Calculated properties

[RPBE + dilute-defect thermodynamics with r2SCAN vibrations] Al3Y (space group #194), antisite–interstitial pair (Y_Al + Al_i), lowest-energy configuration found (remark: not checked against measurements): log10 of the equilibrium concentration per lattice site at 400 °C (stoichiometric crystal) = -32.0, log10 of the equilibrium concentration per lattice site at 400 °C (0.2 at.% excess Al) = -37.7, log10 of the equilibrium concentration per lattice site at 400 °C (0.2 at.% excess Y) = -21.4
[RPBE + dilute-defect thermodynamics with r2SCAN vibrations] PdSi (palladium monosilicide) (space group #62), Pd_i center, most stable open-site configuration found, dumbbells excluded (remark: not checked against measurements): log10 of the equilibrium concentration per lattice site at 400 °C (stoichiometric crystal) = -11.6, log10 of the equilibrium concentration per lattice site at 400 °C (0.2 at.% excess Pd) = -8.0, log10 of the equilibrium concentration per lattice site at 400 °C (0.2 at.% excess Si) = -14.3
[PBEsol + dilute-defect thermodynamics with r2SCAN vibrations] Mo5Si3 (space group I4/mcm), Si vacancy, site of multiplicity 8 and symmetry m.2m (remark: the same calculation in r2SCAN missed its lab check on diffusion in compounds): log10 of the equilibrium concentration per lattice site at 400 °C (stoichiometric crystal) = -16.8, log10 of the equilibrium concentration per lattice site at 400 °C (0.2 at.% excess Mo) = -12.9, log10 of the equilibrium concentration per lattice site at 400 °C (0.2 at.% excess Si) = -20.8
[PBEsol + dilute-defect thermodynamics with r2SCAN vibrations] Pt2Al3 (space group #164), Pt_i center, most stable open-site configuration found, dumbbells excluded (remark: not checked against measurements): log10 of the equilibrium concentration per lattice site at 400 °C (stoichiometric crystal) = -8.8, log10 of the equilibrium concentration per lattice site at 400 °C (0.2 at.% excess Al) = -14.4, log10 of the equilibrium concentration per lattice site at 400 °C (0.2 at.% excess Pt) = -2.5
[RPBE + dilute-defect thermodynamics with r2SCAN vibrations] Ni5Al3 (space group Cmmm), Al on Ni's site, site of multiplicity 4 and symmetry 2mm, with the a axis shorter than b (remark: not checked against measurements): log10 of the equilibrium concentration per lattice site at 400 °C (stoichiometric crystal) = -10.9, log10 of the equilibrium concentration per lattice site at 400 °C (0.2 at.% excess Al) = -9.8, log10 of the equilibrium concentration per lattice site at 400 °C (0.2 at.% excess Ni) = -12.0
[r2SCAN + dilute-defect thermodynamics with r2SCAN vibrations] Al3Ta (tantalum trialuminide) (space group #139), V_Al center, Strukturbericht D022, Wyckoff position of multiplicity 4, point symmetry -4m2 (remark: this method missed its lab check on diffusion in compounds): log10 of the equilibrium concentration per lattice site at 400 °C (stoichiometric crystal) = -16.2, log10 of the equilibrium concentration per lattice site at 400 °C (0.2 at.% excess Al) = -18.7, log10 of the equilibrium concentration per lattice site at 400 °C (0.2 at.% excess Ta) = -14.4
[PBEsol + dilute-defect thermodynamics with r2SCAN vibrations] YSi (yttrium monosilicide) (space group #63), Y_i center, most stable open-site configuration found, dumbbells excluded (remark: not checked against measurements): log10 of the equilibrium concentration per lattice site at 400 °C (stoichiometric crystal) = -44.1, log10 of the equilibrium concentration per lattice site at 400 °C (0.2 at.% excess Si) = -51.4, log10 of the equilibrium concentration per lattice site at 400 °C (0.2 at.% excess Y) = -30.2
[r2SCAN + dilute-defect thermodynamics with r2SCAN vibrations] Mo3Si (trimolybdenum silicide) (space group #223), Si_Mo center (remark: not checked against measurements): log10 of the equilibrium concentration per lattice site at 400 °C (stoichiometric crystal) = -12.6, log10 of the equilibrium concentration per lattice site at 400 °C (0.2 at.% excess Mo) = -22.5, log10 of the equilibrium concentration per lattice site at 400 °C (0.2 at.% excess Si) = -2.7